Relaxed structures from a DFT study of these cases:
- a Si vacancy with added 4 H near the interface of SiO2 on the polar faces of 4H-SiC
- a Si vacancy near the interface of SiO2 on the polar faces of 4H-SiC

They can include metastable forms and reference structures, such as a clean host or a free molecule. Learned potentials proposed many of the starting structures, and made any amorphous part.

A periodic cell (C91H12O63Si119, charge +2), relaxed in r2SCAN:
285
Lattice="11.0972 0 0 -0.4268 11.089 0 -0.8096 0.6209 25.9901" pbc="T T T"
C 4.051 4.622 0.497
C 4.921 1.619 0.634
C 3.161 7.614 0.624
C 10.837 0.101 0.75
C 7.944 1.029 0.727
C 1.873 2.369 0.747
C 0.959 5.288 0.718
C 6.147 6.851 0.694
C 8.264 9.016 0.695
C 2.304 10.547 0.744
C 9.999 3.039 0.769
C 7.019 3.878 0.771
C 9.169 6.054 0.807
C 0.17 8.277 0.793
C 5.291 9.803 0.772
Si 3.612 2.884 1.222
Si 2.741 5.841 1.16
Si 6.582 2.163 1.34
Si 5.727 5.118 1.289
Si 7.841 7.309 1.346
Si 4.866 8.073 1.327
Si 1.882 8.806 1.333
Si 7.019 10.31 1.261
Si 1.446 0.649 1.367
Si 0.591 3.565 1.371
Si 8.723 4.305 1.382
Si -0.239 6.573 1.425
Si 9.971 9.488 1.368
Si 4.02 11.029 1.35
Si 9.618 1.353 1.483
C 2.734 5.832 3.117
C 1.452 0.657 3.25
C 6.577 2.14 3.229
C 3.604 2.886 3.153
C 5.712 5.101 3.19
C 7.86 7.308 3.229
C 4.862 8.061 3.212
C 1.888 8.794 3.224
C 7.017 10.3 3.184
C 4.018 11.025 3.232
C 9.585 1.377 3.32
C 0.601 3.597 3.252
C 8.719 4.344 3.256
C -0.238 6.56 3.281
C 9.984 9.511 3.251
Si 3.167 1.167 3.844
Si 5.292 3.376 3.832
Si 2.323 4.114 3.808
Si 7.422 5.583 3.846
Si 4.431 6.33 3.813
Si 1.48 7.061 3.839
Si 6.575 8.56 3.828
Si 6.153 0.417 3.85
Si 0.193 1.884 3.908
Si 8.281 2.621 3.88
Si 10.428 4.833 3.881
Si 9.565 7.794 3.879
Si 3.589 9.296 3.854
Si 0.602 10.016 3.869
Si 8.709 10.74 3.887
C 6.149 0.407 5.749
C 5.292 3.372 5.739
C 2.323 4.115 5.727
C 7.423 5.586 5.743
C 4.434 6.334 5.723
C 1.474 7.064 5.742
C 6.571 8.556 5.732
C 3.163 1.163 5.754
C 0.181 1.888 5.789
C 8.277 2.621 5.766
C 10.423 4.84 5.766
C 9.565 7.798 5.767
C 3.587 9.295 5.755
C 0.601 10.021 5.769
C 8.704 10.746 5.774
Si 1.461 0.66 6.393
Si 9.56 1.386 6.376
Si 6.564 2.129 6.366
Si 3.592 2.884 6.375
Si 0.62 3.619 6.371
Si 8.707 4.351 6.363
Si 5.709 5.102 6.351
Si 2.742 5.834 6.368
Si -0.236 6.57 6.362
Si 7.845 7.319 6.355
Si 4.864 8.058 6.361
Si 1.886 8.79 6.378
Si 9.99 9.523 6.39
Si 6.995 10.268 6.385
Si 4.015 11.017 6.379
C 5.704 5.106 8.245
C -0.234 6.575 8.249
C 7.84 7.326 8.239
C 1.455 0.664 8.295
C 9.556 1.385 8.259
C 6.557 2.123 8.258
C 3.59 2.88 8.286
C 0.622 3.622 8.262
C 8.708 4.35 8.251
C 2.736 5.834 8.276
C 4.863 8.059 8.264
C 1.881 8.793 8.278
C 9.987 9.529 8.286
C 6.992 10.273 8.286
C 4.009 11.016 8.286
Si 10.015 3.102 8.843
Si 6.969 3.853 8.832
Si 9.139 6.108 8.821
Si 7.85 0.912 8.902
Si 4.859 1.646 8.928
Si 1.887 2.394 8.916
Si 4.01 4.604 8.907
Si 1.032 5.341 8.9
Si 6.141 6.827 8.883
Si 3.162 7.56 8.902
Si 0.173 8.295 8.894
Si 8.271 9.039 8.901
Si 5.284 9.78 8.914
Si 2.308 10.518 8.91
Si -0.688 11.258 8.902
C 10.027 3.091 10.72
C 6.959 3.845 10.696
C 9.137 6.111 10.679
C 7.85 0.924 10.819
C 1.882 2.401 10.842
C 4.011 4.606 10.833
C 1.031 5.338 10.833
C 6.136 6.827 10.79
C 3.158 7.565 10.808
C 0.163 8.291 10.801
C 8.267 9.039 10.81
C 5.28 9.787 10.822
C 2.298 10.522 10.815
C -0.695 11.268 10.817
C 4.854 1.648 10.872
Si 8.704 4.353 11.103
Si 1.446 0.669 11.411
Si 9.55 1.419 11.438
Si 6.579 2.158 11.446
Si 0.582 3.617 11.444
Si 5.745 5.093 11.378
Si 2.745 5.85 11.448
Si -0.284 6.554 11.387
Si 7.839 7.302 11.41
Si 1.872 8.793 11.412
Si 9.979 9.535 11.392
Si 3.578 2.896 11.49
Si 4.877 8.069 11.468
Si 6.983 10.266 11.452
Si 3.999 10.996 11.474
C 8.727 4.307 12.837
C 1.443 0.674 13.306
C 5.792 5.073 13.289
C -0.288 6.52 13.323
C 7.977 7.15 13.265
C 4.777 8.044 13.329
C 1.841 8.798 13.301
C 9.987 9.548 13.302
C 7.018 10.425 13.286
C 6.587 2.183 13.399
C 0.547 3.623 13.434
C 2.768 5.851 13.397
C 3.983 10.986 13.413
C 9.554 1.447 13.454
C 3.555 2.915 13.481
Si 7.617 5.42 13.81
Si 4.567 6.351 13.827
Si 9.565 7.804 13.764
Si 0.183 1.877 13.934
Si 8.32 2.861 13.895
Si 10.173 4.779 13.856
Si 1.417 7.078 13.906
Si 0.594 10.032 13.893
Si 8.671 10.754 13.922
Si 6.134 0.411 13.971
Si 3.143 1.145 13.97
Si 5.314 3.41 13.954
Si 3.548 9.217 14.008
Si 2.235 4.184 14.05
H 6.695 8.54 14.997
C 8.697 4.399 15.17
H 1.224 7.153 15.356
O 9.568 7.963 15.546
O 6.038 0.43 15.599
O 2.921 1.036 15.624
O 5.483 3.653 15.602
O 4.986 6.249 15.636
O 0.642 10.178 15.565
O 8.707 10.502 15.586
O 0.383 1.618 15.735
O 1.993 4.458 15.684
O 3.298 8.948 15.651
O 6.979 8.441 15.931
H 5.201 7.093 16.1
H 9.755 7.178 16.085
Si 1.567 0.458 16.272
H 8.671 4.429 16.259
Si 8.428 9.081 16.259
H -0.337 1.778 16.456
Si 5.24 4.85 16.619
Si 6.249 0.766 17.14
Si 2.388 5.135 17.103
O 2.454 6.754 17.082
Si 3.055 8.266 17.107
O 7.556 1.732 17.264
O 3.885 4.614 17.43
O 4.967 1.56 17.744
O 6.299 5.252 17.746
O 4.576 8.158 17.691
O 10.1 1.754 17.833
O 8.864 8.96 17.778
O 6.081 10.432 17.893
O 1.182 11.478 17.876
O 2.106 9.108 18.103
O 1.494 4.58 18.327
Si 8.604 2.19 18.39
H -0.294 1.94 18.479
O 8.671 3.798 18.563
Si 5.562 9.071 18.613
O 8.944 6.495 18.708
Si 8.392 8 19.009
O 6.781 8.09 19.018
Si 1.458 10.293 19.009
Si 4.569 2.221 19.177
O 2.997 2.599 19.25
Si 5.888 5.049 19.364
O 5.476 3.5 19.517
Si 8.705 5.102 19.536
O 8.229 1.4 19.738
Si 1.894 3.704 19.655
O 0.022 9.983 19.661
H 4.838 5.97 19.783
O 4.746 9.501 19.915
O 0.506 2.974 20.129
O 7.245 5.273 20.212
O 2.462 10.662 20.229
O 4.957 1.111 20.263
O 9.013 8.577 20.356
O 9.847 4.88 20.635
Si 4.037 10.726 20.686
O 2.437 4.637 20.869
Si 10.086 9.672 20.884
Si 8.666 1.152 21.29
Si -0.505 3.592 21.293
O 9.27 10.99 21.332
O 9.508 2.484 21.684
O 1.041 6.67 21.75
O -0.206 9.005 22.101
O 7.328 0.929 22.169
Si 1.665 5.236 22.186
O 4.556 10.613 22.202
O 0.447 4.165 22.473
Si 0.199 7.602 22.784
Si 5.62 11.507 23.07
O 9.957 6.769 23.192
O 2.543 5.497 23.503
O 5.187 1.55 23.788
O 8.826 4.441 24.076
O 1.151 7.875 24.057
O 4.111 3.687 24.212
O 2.611 1.57 24.35
O 9.726 2.008 24.287
O 5.08 5.981 24.302
O 3.932 8.175 24.261
O 6.666 8.243 24.266
O 2.362 10.098 24.312
O 8.708 10.352 24.318
O 6.174 10.656 24.301
O -0.013 11.239 24.312
Si 9.569 5.859 24.473
Si 3.688 5.161 24.615
Si 4.063 2.191 24.741
Si 5.315 7.504 24.819
Si 2.441 8.55 24.771
Si 7.316 9.655 24.836
Si 1.485 11.307 24.893
Si 9.62 11.613 24.879
Si 8.776 3.107 25.035
O 7.417 2.135 25.314
O -0.109 5.654 25.276
O 8.523 6.745 25.344
H 0.981 3.001 25.642
H 6.242 4.487 25.666
H -0.661 8.852 25.687
H 4.447 10.432 25.669

A periodic cell (C91H12O63Si119, charge +2, net moment 2 μB), relaxed in r2SCAN:
285
Lattice="11.0972 0 0 -0.4268 11.089 0 -0.8096 0.6209 25.9901" pbc="T T T"
C 4.061 4.627 0.505
C 4.933 1.623 0.636
C 3.168 7.621 0.631
C 7.952 1.036 0.735
C 0.966 5.295 0.725
C 6.154 6.858 0.702
C 8.271 9.024 0.701
C 10.845 0.108 0.758
C 1.881 2.376 0.754
C 10.006 3.046 0.777
C 7.027 3.885 0.78
C 9.176 6.061 0.815
C 0.177 8.284 0.8
C 5.3 9.809 0.777
C 2.312 10.555 0.75
Si 3.622 2.889 1.227
Si 2.749 5.847 1.167
Si 6.59 2.17 1.349
Si 5.735 5.125 1.298
Si 4.873 8.08 1.335
Si 1.889 8.814 1.341
Si 7.026 10.317 1.27
Si 1.454 0.657 1.375
Si 0.599 3.572 1.378
Si 8.73 4.312 1.391
Si -0.231 6.58 1.433
Si 7.848 7.317 1.354
Si 9.978 9.495 1.376
Si 4.029 11.036 1.357
Si 9.626 1.36 1.491
C 2.741 5.839 3.124
C 6.584 2.148 3.237
C 3.612 2.893 3.159
C 5.719 5.109 3.198
C 7.867 7.316 3.237
C 4.869 8.069 3.219
C 1.895 8.802 3.231
C 7.024 10.308 3.192
C 4.025 11.032 3.239
C 1.459 0.665 3.257
C 9.592 1.385 3.328
C 0.608 3.605 3.26
C 8.726 4.352 3.265
C -0.232 6.568 3.289
C 9.99 9.518 3.259
Si 5.299 3.383 3.84
Si 2.331 4.121 3.815
Si 4.438 6.338 3.822
Si 1.486 7.069 3.848
Si 6.582 8.568 3.836
Si 6.16 0.425 3.858
Si 3.174 1.175 3.852
Si 0.2 1.892 3.916
Si 8.288 2.629 3.888
Si 10.435 4.84 3.89
Si 7.429 5.591 3.855
Si 9.572 7.801 3.887
Si 3.596 9.304 3.862
Si 0.608 10.024 3.877
Si 8.716 10.748 3.895
C 5.299 3.38 5.747
C 2.329 4.124 5.735
C 4.44 6.342 5.731
C 6.577 8.564 5.741
C 6.156 0.416 5.757
C 3.17 1.172 5.761
C 0.187 1.897 5.797
C 8.284 2.63 5.774
C 10.43 4.848 5.775
C 7.429 5.594 5.752
C 1.48 7.072 5.75
C 9.572 7.806 5.776
C 3.593 9.303 5.762
C 0.607 10.029 5.778
C 8.711 10.754 5.782
Si 1.467 0.668 6.4
Si 9.566 1.395 6.385
Si 6.571 2.137 6.375
Si 3.598 2.892 6.383
Si 0.626 3.628 6.379
Si 8.714 4.359 6.373
Si 5.715 5.11 6.36
Si 2.748 5.843 6.377
Si -0.23 6.578 6.371
Si 7.851 7.327 6.364
Si 4.87 8.066 6.369
Si 1.892 8.798 6.386
Si 9.995 9.531 6.398
Si 7.001 10.277 6.394
Si 4.021 11.026 6.386
C 7.845 7.334 8.249
C 1.46 0.673 8.302
C 9.562 1.394 8.267
C 6.564 2.131 8.267
C 3.595 2.889 8.294
C 0.627 3.631 8.27
C 8.714 4.358 8.261
C 5.709 5.114 8.254
C 2.742 5.843 8.285
C -0.229 6.584 8.26
C 4.868 8.067 8.273
C 1.887 8.801 8.287
C 9.992 9.538 8.295
C 6.998 10.283 8.295
C 4.015 11.024 8.292
Si 6.974 3.861 8.841
Si 9.144 6.115 8.831
Si 7.856 0.922 8.913
Si 4.865 1.655 8.935
Si 1.892 2.403 8.924
Si 10.022 3.109 8.854
Si 4.016 4.613 8.916
Si 1.039 5.349 8.911
Si 6.145 6.836 8.892
Si 3.168 7.569 8.914
Si 0.178 8.305 8.903
Si 8.275 9.047 8.908
Si 5.289 9.789 8.92
Si 2.312 10.527 8.916
Si -0.683 11.268 8.91
C 10.034 3.098 10.731
C 6.964 3.854 10.706
C 9.141 6.119 10.69
C 7.858 0.932 10.833
C 1.885 2.412 10.847
C 4.017 4.616 10.843
C 1.037 5.346 10.842
C 6.141 6.836 10.8
C 3.168 7.576 10.822
C 0.167 8.302 10.811
C 8.27 9.047 10.821
C 5.286 9.796 10.828
C 2.302 10.532 10.819
C -0.691 11.277 10.823
C 4.859 1.658 10.877
Si 8.711 4.357 11.113
Si 1.449 0.68 11.419
Si 5.751 5.102 11.389
Si -0.277 6.561 11.39
Si 7.845 7.306 11.408
Si 1.877 8.805 11.419
Si 9.982 9.547 11.398
Si 6.988 10.277 11.45
Si 9.561 1.427 11.454
Si 6.583 2.168 11.452
Si 3.579 2.905 11.496
Si 0.587 3.624 11.461
Si 2.75 5.859 11.459
Si 4.887 8.08 11.481
Si 4.001 11.006 11.475
C 8.727 4.312 12.846
C 1.444 0.688 13.303
C 5.793 5.087 13.301
C -0.286 6.53 13.323
C 7.982 7.15 13.279
C 1.844 8.814 13.31
C 9.983 9.564 13.313
C 7.015 10.448 13.299
C 6.584 2.194 13.408
C 0.551 3.633 13.445
C 2.777 5.865 13.418
C 4.817 8.072 13.352
C 3.983 10.997 13.409
C 9.568 1.45 13.484
C 3.553 2.924 13.48
Si 7.619 5.41 13.825
Si 4.572 6.367 13.836
Si 9.577 7.815 13.763
Si 8.325 2.865 13.9
Si 10.174 4.784 13.868
Si 1.414 7.093 13.903
Si 0.599 10.056 13.894
Si 8.686 10.777 13.939
Si 6.118 0.437 13.97
Si 3.14 1.152 13.969
Si 0.202 1.89 14.004
Si 5.307 3.42 13.953
Si 3.553 9.227 14.01
Si 2.236 4.194 14.062
H 6.657 8.517 14.968
C 8.695 4.393 15.176
H 1.185 7.198 15.36
O 6.03 0.414 15.601
O 2.935 1.015 15.616
O 5.447 3.642 15.607
O 4.982 6.249 15.645
O 9.57 7.943 15.558
O 0.611 10.2 15.57
O 8.679 10.514 15.644
O 0.403 1.666 15.732
O 2.007 4.462 15.698
O 3.303 8.947 15.655
O 6.995 8.391 15.883
H -0.64 7.97 15.964
H 5.172 7.09 16.127
Si 1.538 0.52 16.254
H 8.674 4.443 16.262
Si 8.418 9.035 16.254
Si 5.23 4.848 16.616
H 10.518 1.805 16.756
H 9.45 0.653 16.935
Si 2.379 5.136 17.122
O 2.43 6.758 17.081
Si 3.047 8.264 17.108
Si 6.109 0.72 17.156
O 9.775 1.446 17.434
O 7.285 1.825 17.384
O 3.886 4.642 17.457
O 4.762 1.389 17.749
O 6.324 5.221 17.722
O 4.57 8.132 17.695
O 8.852 8.947 17.777
O 6.07 10.399 17.883
O 1.164 11.483 17.861
O 2.099 9.111 18.097
O 1.488 4.58 18.347
Si 8.507 2.174 18.352
O 8.868 3.729 18.497
Si 5.555 9.039 18.623
O 8.942 6.464 18.72
Si 8.396 7.97 19.011
O 6.783 8.063 19.02
Si 1.448 10.311 18.989
Si 4.506 2.153 19.166
O 2.965 2.587 19.28
Si 5.918 4.947 19.326
O 5.494 3.396 19.388
Si 8.77 5.043 19.5
O 0.016 9.975 19.644
O 8.336 1.347 19.7
Si 1.865 3.693 19.676
H 4.899 5.864 19.82
O 4.743 9.48 19.921
O 0.506 2.956 20.176
O 7.295 5.083 20.156
O 2.457 10.654 20.219
O 4.953 1.092 20.281
O 9.02 8.567 20.349
O 9.875 4.866 20.636
Si 4.027 10.704 20.694
O 2.431 4.626 20.886
Si -0.997 9.659 20.879
Si 8.693 1.133 21.289
Si -0.498 3.574 21.318
O 9.287 10.969 21.357
O 9.487 2.483 21.699
O 1.047 6.657 21.764
O 7.323 0.908 22.121
O -0.187 8.994 22.09
Si 1.664 5.222 22.205
O 4.554 10.59 22.208
O 0.437 4.162 22.508
Si 0.208 7.597 22.791
Si 5.625 11.501 23.054
O 9.96 6.776 23.201
O 2.547 5.487 23.518
O 5.194 1.55 23.768
O 8.829 4.448 24.085
O 1.159 7.878 24.064
O 4.139 3.692 24.221
O 9.728 2.014 24.296
O 5.087 5.99 24.308
O 3.939 8.183 24.269
O 6.671 8.252 24.273
O 2.366 10.103 24.318
O 8.721 10.356 24.327
O 6.193 10.67 24.291
O -0.004 11.253 24.318
O 2.626 1.576 24.354
Si 9.574 5.866 24.482
Si 3.699 5.163 24.624
Si 4.082 2.193 24.74
Si 5.322 7.512 24.827
Si 2.447 8.556 24.778
Si 7.325 9.663 24.841
Si 1.495 11.317 24.899
Si 9.629 11.62 24.888
Si 8.78 3.114 25.044
O 7.418 2.145 25.322
O -0.104 5.662 25.284
O 8.527 6.752 25.352
H 0.988 3.008 25.648
H 6.25 4.495 25.675
H -0.654 8.86 25.695
H 4.457 10.438 25.674

A periodic cell (C91H12O63Si119), relaxed in r2SCAN:
285
Lattice="11.0972 0 0 -0.4268 11.089 0 -0.8096 0.6209 25.9901" pbc="T T T"
C 4.051 4.627 0.515
C 3.162 7.62 0.644
C 7.949 1.035 0.749
C 4.926 1.624 0.653
C 0.96 5.295 0.739
C 6.148 6.856 0.712
C 8.265 9.023 0.71
C 10.84 0.107 0.771
C 1.876 2.376 0.767
C 10.001 3.046 0.792
C 7.021 3.884 0.789
C 9.171 6.061 0.827
C 0.173 8.284 0.812
C 5.294 9.809 0.79
C 2.308 10.555 0.765
Si 3.616 2.889 1.244
Si 2.743 5.846 1.184
Si 5.728 5.123 1.31
Si 4.868 8.079 1.349
Si 7.022 10.316 1.285
Si 1.449 0.656 1.391
Si 6.586 2.169 1.364
Si 0.595 3.572 1.395
Si 8.725 4.312 1.405
Si -0.237 6.58 1.447
Si 7.842 7.316 1.367
Si 1.884 8.813 1.357
Si 9.972 9.494 1.389
Si 4.024 11.035 1.373
Si 9.621 1.359 1.507
C 2.738 5.837 3.136
C 6.581 2.146 3.248
C 3.608 2.892 3.171
C 5.715 5.107 3.207
C 7.863 7.315 3.247
C 4.866 8.067 3.23
C 1.892 8.801 3.243
C 7.021 10.307 3.203
C 1.456 0.663 3.269
C 9.589 1.383 3.34
C 0.606 3.603 3.271
C 8.723 4.351 3.275
C -0.235 6.567 3.299
C 9.987 9.516 3.269
C 4.022 11.03 3.251
Si 2.328 4.119 3.833
Si 4.436 6.336 3.84
Si 6.158 0.424 3.877
Si 3.172 1.173 3.871
Si 0.197 1.89 3.933
Si 8.285 2.627 3.905
Si 5.296 3.382 3.858
Si 10.432 4.839 3.905
Si 7.425 5.59 3.871
Si 1.484 7.067 3.865
Si 9.568 7.8 3.904
Si 6.578 8.566 3.855
Si 3.594 9.302 3.881
Si 0.605 10.022 3.894
Si 8.713 10.746 3.913
C 2.329 4.121 5.744
C 4.439 6.34 5.742
C 6.155 0.413 5.768
C 3.17 1.169 5.773
C 0.186 1.893 5.806
C 8.282 2.627 5.783
C 5.298 3.378 5.757
C 10.428 4.846 5.783
C 7.427 5.593 5.761
C 1.479 7.07 5.759
C 9.569 7.804 5.785
C 6.575 8.562 5.752
C 3.592 9.3 5.774
C 0.605 10.026 5.787
C 8.708 10.751 5.792
Si 1.467 0.665 6.42
Si 9.564 1.391 6.404
Si 6.57 2.134 6.396
Si 3.598 2.89 6.404
Si 0.626 3.625 6.396
Si 8.712 4.357 6.389
Si 5.714 5.109 6.381
Si 2.748 5.84 6.398
Si -0.23 6.576 6.388
Si 7.848 7.325 6.385
Si 4.869 8.064 6.395
Si 1.891 8.796 6.406
Si 9.993 9.529 6.418
Si 6.999 10.274 6.418
Si 4.023 11.022 6.412
C 1.462 0.669 8.309
C 9.561 1.39 8.274
C 6.564 2.127 8.275
C 3.597 2.886 8.303
C 0.628 3.627 8.274
C 8.714 4.355 8.264
C 5.71 5.113 8.264
C 2.743 5.839 8.291
C -0.228 6.582 8.263
C 7.845 7.332 8.26
C 4.869 8.064 8.286
C 1.887 8.798 8.292
C 9.991 9.535 8.303
C 6.998 10.28 8.307
C 4.02 11.019 8.306
Si 9.146 6.111 8.844
Si 7.855 0.917 8.943
Si 1.895 2.401 8.943
Si 10.023 3.105 8.867
Si 6.973 3.857 8.861
Si 4.017 4.61 8.941
Si 1.039 5.347 8.927
Si 6.143 6.834 8.922
Si 3.168 7.565 8.939
Si 0.18 8.303 8.921
Si 8.273 9.048 8.936
Si 2.317 10.521 8.936
Si -0.681 11.266 8.927
Si 4.867 1.651 8.961
Si 5.295 9.783 8.961
C 10.038 3.094 10.73
C 6.965 3.85 10.711
C 9.148 6.11 10.691
C 7.859 0.92 10.84
C 1.035 5.342 10.839
C 6.146 6.833 10.817
C 3.166 7.569 10.823
C 0.169 8.3 10.817
C 8.273 9.041 10.836
C 2.309 10.525 10.824
C -0.686 11.275 10.827
C 4.862 1.653 10.886
C 1.89 2.409 10.851
C 4.019 4.613 10.851
C 5.295 9.785 10.855
Si 8.713 4.348 11.123
Si 1.459 0.674 11.43
Si 5.753 5.101 11.423
Si -0.274 6.558 11.403
Si 7.863 7.286 11.404
Si 1.883 8.796 11.44
Si 9.983 9.547 11.41
Si 9.56 1.428 11.465
Si 6.59 2.161 11.477
Si 3.586 2.902 11.521
Si 0.589 3.623 11.473
Si 2.748 5.857 11.483
Si 6.992 10.27 11.541
Si 4.014 10.994 11.502
Si 4.877 8.069 11.552
C 8.729 4.314 12.849
C 1.46 0.682 13.297
C 5.791 5.092 13.306
C -0.302 6.537 13.327
C 7.939 7.178 13.312
C 1.833 8.811 13.322
C 9.976 9.577 13.319
C 6.588 2.195 13.415
C 0.553 3.633 13.434
C 2.749 5.847 13.397
C 4.799 8.037 13.375
C 7.024 10.379 13.367
C 4.003 10.982 13.413
C 9.596 1.471 13.481
C 3.558 2.918 13.488
H 7.096 7.822 13.585
Si 7.615 5.393 13.822
Si 9.567 7.822 13.757
Si 8.33 2.865 13.899
Si 10.175 4.777 13.872
Si 4.544 6.366 13.933
Si 1.412 7.081 13.901
Si 0.601 10.055 13.895
Si 8.651 10.813 13.852
Si 6.168 0.41 13.964
Si 3.165 1.134 13.974
Si 0.227 1.892 14.01
Si 5.32 3.425 13.979
Si 3.576 9.183 14.016
Si 2.232 4.198 14.061
C 8.704 4.386 15.175
H 6.503 8.739 15.165
H 1.184 7.18 15.36
O 6.035 0.432 15.605
O 2.954 0.974 15.616
O 5.455 3.612 15.624
O 4.747 6.172 15.584
O 9.577 8.003 15.56
O 0.586 10.202 15.57
O 0.447 1.674 15.692
O 1.976 4.464 15.694
O 3.295 8.947 15.667
O 8.721 10.597 15.727
H -0.622 8.047 15.943
O 7.013 8.467 15.96
Si 1.531 0.528 16.24
H 8.68 4.428 16.261
Si 8.438 9.058 16.304
H 8.926 11.372 16.425
Si 5.151 4.919 16.523
H 10.39 1.812 16.961
Si 2.383 5.128 17.117
O 2.404 6.748 17.122
Si 3.071 8.237 17.106
Si 6.072 0.738 17.159
O 9.664 1.341 17.425
O 7.191 1.875 17.438
O 3.865 4.587 17.461
O 6.271 5.247 17.65
O 4.7 1.347 17.771
O 4.526 8.172 17.811
O 8.918 8.949 17.808
O 6.065 10.421 17.889
O 1.158 11.485 17.853
O 2.062 9.09 18.066
Si 8.506 2.118 18.314
O 1.468 4.572 18.341
O 8.858 3.693 18.497
Si 5.571 9.062 18.642
O 8.947 6.446 18.708
Si 8.418 7.953 19.016
O 6.815 8.094 19.028
Si 1.462 10.299 18.955
Si 4.479 2.166 19.159
Si 5.867 4.969 19.229
O 2.928 2.566 19.313
O 5.443 3.421 19.375
Si 8.724 5.013 19.465
O 8.297 1.348 19.711
Si 1.838 3.691 19.664
O 0.044 9.987 19.67
H 4.866 5.889 19.758
O 4.861 9.533 20.001
O 7.241 5.099 20.087
O 0.475 2.969 20.18
O 2.494 10.632 20.179
O 4.941 1.138 20.311
O 9.065 8.524 20.361
O 9.796 4.851 20.65
Si 4.046 10.733 20.692
O 2.398 4.624 20.89
Si -0.989 9.657 20.874
Si 8.675 1.122 21.272
Si -0.541 3.575 21.309
O 9.261 10.947 21.354
O 9.482 2.456 21.723
O 1.034 6.667 21.776
O 7.32 0.899 22.145
O -0.19 9.014 22.117
Si 1.633 5.217 22.199
O 4.503 10.637 22.24
O 0.392 4.178 22.506
Si 0.2 7.609 22.797
Si 5.612 11.51 23.062
O 9.953 6.788 23.219
O 2.519 5.473 23.523
O 5.215 1.567 23.814
O 8.819 4.453 24.105
O 1.151 7.875 24.079
O 4.122 3.693 24.239
O 9.74 2.024 24.32
O 5.066 5.991 24.317
O 3.93 8.185 24.284
O 6.664 8.247 24.289
O 2.357 10.1 24.337
O 8.71 10.365 24.343
O 6.174 10.661 24.298
O -0.009 11.253 24.337
O 2.627 1.571 24.369
Si 9.571 5.869 24.491
Si 3.675 5.164 24.627
Si 4.08 2.194 24.759
Si 5.312 7.51 24.838
Si 2.437 8.553 24.792
Si 7.312 9.667 24.85
Si 1.49 11.316 24.915
Si 9.623 11.624 24.901
Si 8.781 3.117 25.059
O 7.425 2.141 25.337
O -0.11 5.658 25.297
O 8.527 6.755 25.365
H 0.983 3.007 25.662
H 6.243 4.492 25.685
H -0.658 8.859 25.707
H 4.453 10.439 25.687
